With PET-OMat-S (machine-learned potential), we obtain for SiTiV (space group P4/nmm) a lowest optical phonon frequency at Γ (imaginary shown as negative) of 116.9 cm-1.
With optPBE-vdW, we obtain for AsB₆P₂Sb₃ (space group P3m1) a lowest optical phonon frequency at Γ (imaginary shown as negative) of 62.29 cm-1.
With PBEsol, we obtain for AlGa₃Se₆ (space group P1) (with the lattice vectors of AlGa₃S₆) a lowest optical phonon frequency at Γ (imaginary shown as negative) of 47.59 cm-1.
Calculations on K2HfTeO6 (space group Fm-3m) (-2.4% uniaxial strain along [001]) with r2SCAN+D3(BJ) yield a lowest optical phonon frequency at Γ (imaginary shown as negative) of 120.8 cm-1, an average electronic part of the relative permittivity of 3.813, a direction-averaged n(0) of 1.953 and a birefringence (ne − no) of -0.009.
Calculations on Ag₂GaTi (space group P6₃/mmc) with PBEsol yield a lowest optical phonon frequency at Γ (imaginary shown as negative) of 16.93 cm-1.
Calculations on Ge₃SiTa₂ (space group P3m1) with optB88-vdW yield a lowest optical phonon frequency at Γ (imaginary shown as negative) of -32.51 cm-1.
Calculations on Mg₅S₄Se (space group R3m) with SevenNet-l3i5 (machine-learned potential) yield a lowest optical phonon frequency at Γ (imaginary shown as negative) of 42.10 cm-1.
Calculations on AlGaSeTe₃Zn (space group P1) (with the lattice vectors of ZnInAlSeTe₃) with r²SCAN yield a lowest optical phonon frequency at Γ (imaginary shown as negative) of 64.51 cm-1.
Calculations on In4Sb3Bi (space group Amm2) with PBEsol yield a lowest optical phonon frequency at Γ (imaginary shown as negative) of 22.90 cm-1.
With r2SCAN+D3(BJ), we obtain for Hf2SnSSe5 (space group Cm) (+3% uniaxial strain along [010]) a lowest optical phonon frequency at Γ (imaginary shown as negative) of 46.52 cm-1.
Calculations on AsPTa (space group P4/nmm) with PET-OMat-S (machine-learned potential) yield a lowest optical phonon frequency at Γ (imaginary shown as negative) of 87.75 cm-1.
Calculations on Au₂BaO₄ (space group I4₁/a) (uniaxial [001] strain of +2.4%) with PBEsol yield a lowest optical phonon frequency at Γ (imaginary shown as negative) of 84.42 cm-1, an average electronic part of the relative permittivity of 6.473 and a direction-averaged n(0) of 2.544.
Calculations on 4H-Ge (space group P63/mmc) (-2.4% uniaxial strain along [11-20], other dimensions held) with HSE06 yield a lowest optical phonon frequency at Γ (imaginary shown as negative) of 51.65 cm-1.
Calculations on Br₄LiY (space group C2/m) with r2SCAN+D3(BJ) yield a lowest optical phonon frequency at Γ (imaginary shown as negative) of 55.23 cm-1.
Calculations on AlClH (space group I4/mmm) with PBEsol yield a lowest optical phonon frequency at Γ (imaginary shown as negative) of 20.32 cm-1, an average electronic part of the relative permittivity of 4.991, a direction-averaged n(0) of 2.234 and a birefringence (ne − no) of -0.381.
Calculations on CrFeTa₂ (space group Fm3̄m) (under biaxial strain of +3% in the (001) plane, other dimensions fixed) with PET-OMat-S (machine-learned potential) yield a lowest optical phonon frequency at Γ (imaginary shown as negative) of 139.0 cm-1.
Calculations on BeMg₃O₄ (space group I4̄2m) with PBEsol yield a lowest optical phonon frequency at Γ (imaginary shown as negative) of 268.7 cm-1, an average electronic part of the relative permittivity of 3.154, a direction-averaged n(0) of 1.776 and a birefringence (ne − no) of 0.012.
Calculations on CH₅NO₂ (space group Pc) (1 GPa) with r2SCAN+D3(BJ) yield a lowest optical phonon frequency at Γ (imaginary shown as negative) of 55.49 cm-1.
With PET-OMat-S (machine-learned potential), we obtain for B19 AuTi (space group Pmma) ((100) biaxial strain, ε = -1%) a lowest optical phonon frequency at Γ (imaginary shown as negative) of 71.18 cm-1.
With PBEsol, we obtain for hexagonal GaInO₃ (space group P6₃/mmc) ((112̄0) biaxial strain, ε = +0.8%) a lowest optical phonon frequency at Γ (imaginary shown as negative) of 81.13 cm-1, a direction-averaged lattice contribution to the thermal conductivity at 300 K of 19.88 W/m·K, an in-plane (⊥ c) lattice thermal conductivity at 300 K of 20.96 W/m·K, a c-axis component of the lattice thermal conductivity tensor at 300 K of 17.71 W/m·K and a lattice thermal conductivity (κxx + κyy + κzz)/3 at 300 K with one isotope per element of 19.96 W/m·K.
With HSE06, we obtain for Al₃As₄In₃P₂ (space group P3m1) a lowest optical phonon frequency at Γ (imaginary shown as negative) of 34.39 cm-1.
With PBEsol, we obtain for As₂LaNiPd (space group I4̄m2) ((110) biaxial strain, ε = +1.5%) a lowest optical phonon frequency at Γ (imaginary shown as negative) of -38.60 cm-1.
With r²SCAN, we obtain for VAu4 (space group I4/mmm) (+3% biaxial strain in the (001) plane, other dimensions held) a lowest optical phonon frequency at Γ (imaginary shown as negative) of 33.11 cm-1.
With PBEsol, we obtain for Mg₃Se₂Te (space group Imm2) a lowest optical phonon frequency at Γ (imaginary shown as negative) of 55.59 cm-1, an average electronic part of the relative permittivity of 5.120 and a direction-averaged n(0) of 2.263.
With PET-MAD-S 1.6 (machine-learned potential), we obtain for LaP₂Sc (space group P4/mmm) a lowest optical phonon frequency at Γ (imaginary shown as negative) of 33.27 cm-1.
Calculations on Al₄Co₅Sn (space group P4/mmm) with MACE-MPA-0 (machine-learned potential) yield a lowest optical phonon frequency at Γ (imaginary shown as negative) of 81.89 cm-1.
With BEEF-vdW, we obtain for Sn2SSe (space group I41/amd) a lowest optical phonon frequency at Γ (imaginary shown as negative) of -84.79 cm-1.
With SevenNet-l3i5 (machine-learned potential), we obtain for BaIrO₆Si (space group P312) (uniaxial [112̄0] strain of -2%) a lowest optical phonon frequency at Γ (imaginary shown as negative) of 82.29 cm-1.
Calculations on S₃SiTl (space group P3̄1m) with rev-vdW-DF2 yield a lowest optical phonon frequency at Γ (imaginary shown as negative) of 52.48 cm-1.
With PBEsol, we obtain for BPt₃Zr (space group Pm3̄m) a lowest optical phonon frequency at Γ (imaginary shown as negative) of -118.5 cm-1.
With PBEsol, we obtain for Cl₆RbRe (space group R3̄) a lowest optical phonon frequency at Γ (imaginary shown as negative) of 40.83 cm-1.
With r²SCAN, we obtain for Cu₂SrTe₂ (space group P3̄m1) a lowest optical phonon frequency at Γ (imaginary shown as negative) of 40.23 cm-1.